Task: estimate the PBE0-D3(BJ) result for gaseous Os(PF3)4.
Answer: shortest center-to-ligand Os-P distance 2.181 Å, longest osmium-phosphorus distance from centre to ligand 2.237 Å, central Os atomic charge from intrinsic atomic orbitals -0.41 e and QTAIM atomic charge q(Os) at the central atom -0.04 e